Calculated properties

Compound & Symmetry & System & Functional & Remark & Substitution energy [eV] \\
\hline
SrCaHgP2 & Cmc21 & Na substituting for Sr, 1 in 6 & PBEsol & - & 2.23 \\
Al6P5Sb & P3m1 & Se substituting for P (site 5 of 5), 1 in 15 & PBEsol & - & 0.52 \\
Ti-Ni-Au compound Ti2NiAu & P4mm, No. 99 & manganese replacing nickel (Mn_Ni), 1/8 substitution & r2SCAN & - & 0.48 \\
Mg2C & Fm-3m & Pd substituting for Mg, 1 in 32 & PBEsol & doubtful & 1.63 \\
CsCaAt3 & P63/mmc & Rb substituting for Cs, 1 in 6 & r2SCAN+rVV10 & doubtful: it includes the strain energy of another functional's geometry & 0.39 \\
hexagonal WSi2 & P6222 & Br substituting for Si, 1 in 18 & PBEsol & - & 5.09 \\
orthorhombic FeSi2 & - & chromium replacing iron (Cr_Fe) (site 2 of 2), 1/8 substitution & r2SCAN & - & 1.25 \\
MoSi2-type Ti2Pd & - & germanium replacing titanium (Ge_Ti), 1/18 substitution & r2SCAN & - & -0.27 \\
BaRu4Sb12 (barium ruthenium antimonide) & Im-3, No. 204 & platinum replacing ruthenium (Pt_Ru), 1/8 substitution & r2SCAN & - & -1.52 \\
CsLiCl2 (cesium lithium chloride) & P4/nmm, No. 129 & bromine replacing chlorine (Br_Cl) (6-fold site), 1/16 substitution & SevenNet-l3i5 (machine-learned potential) & - & 0.38 \\
ZrV2B2 (zirconium vanadium boride) & I4/mmm, No. 139 & molybdenum replacing vanadium (Mo_V), 1/10 substitution & PBEsol & - & 0.15 \\
Mo2STe3 & P-6m2, No. 187 & niobium replacing molybdenum (Nb_Mo) (site 1 of 3), 1/12 substitution & rVV10 & - & -1.44 \\
cinnabar-type HgSe & P3221, No. 154 & silicon replacing selenium (Si_Se), 1/12 substitution & rVV10 & - & 1.95 \\
Ga3Al5P8 (gallium aluminum phosphide) & Amm2, No. 38 & tin replacing gallium (Sn_Ga) (site 2 of 2), 1/6 substitution & r2SCAN+D3(BJ)-ATM+SOC & doubtful & 1.98 \\
GaAlTeS & P3m1 & Sb substituting for Te, 1 in 9 & r2SCAN+D3(BJ) & - & 1.38 \\
MgScSe2 & P-3m1 & N substituting for Se (next to 3 Mg and 3 Sc), 1 in 18 & r2SCAN & - & 0.71 \\
A15 V3Au & Pm-3n & Ge substituting for Au, 1 in 8 & PBEsol & - & -1.54 \\
RbK2I3 & Immm & Ba substituting for K, 1 in 10 & r2SCAN & doubtful & 0.98 \\
Ti3Al & P63/mmc & Mo substituting for Ti, 1 in 18 & TM & - & 0.21 \\
Mo & Im-3m, No. 229 & zirconium substitutional (Zr_Mo), 1/32 substitution & PET-MAD-S 1.6 (machine-learned potential) & - & -0.24 \\
hexagonal InN & - & bismuth replacing indium (Bi_In), 1/18 substitution & r2SCAN & - & 2.30 \\
CsScS2 (cesium scandium sulfide) & R3m, No. 160 & nitrogen replacing sulfur (N_S) (site 2 of 2), 1/14 substitution & r2SCAN & - & 3.79 \\
Cd2HgZnTe4 (cadmium mercury zinc telluride) & P-42m, No. 111 & manganese replacing zinc (Mn_Zn), 1/4 substitution & PBEsol & - & 0.91 \\
Fe3B4 (iron boride) & Immm, No. 71 & carbon replacing boron (C_B) (9-fold site), 1/20 substitution & HSE06 & doubtful & 1.38 \\
L12 TiIr3 & - & tungsten replacing titanium (W_Ti), 1/8 substitution & rVV10 & doubtful: it includes the strain energy of another functional's geometry & 1.18 \\
L10 VIr & P4/mmm, No. 123 & cobalt replacing vanadium (Co_V), 1/16 substitution & SevenNet-0 (machine-learned potential) & - & 0.53 \\
Ba2Nb5O9 (barium niobium oxide) & P4/mmm, No. 123 & fluorine replacing oxygen (F_O) (site 4 of 4), 1/18 substitution & r2SCAN & - & 1.10 \\
Zn6SeTe5 & Pmm2 & Al substituting for Zn (site 1 of 4), 1 in 12 & GAM & doubtful: it includes the strain energy of another functional's geometry & 1.87 \\
HgI2Cl & P1, No. 1 & tellurium replacing iodine (Te_I) (site 3 of 4), 1/16 substitution & r2SCAN+D4 & doubtful: it includes the strain energy of another functional's geometry & 1.30 \\
ScAuSnS2Se & Cmcm, No. 63 & bromine replacing selenium (Br_Se), 1/6 substitution & SevenNet-0 (machine-learned potential) & - & -0.36 \\
β-Al2TiO5 & Cmcm & Sn substituting for Al, 1 in 12 & r2SCAN-L & doubtful: it includes the strain energy of another functional's geometry & 5.67 \\
MgScNiCu & F-43m & Cd substituting for Sc, 1 in 8 & PBEsol & - & 1.04 \\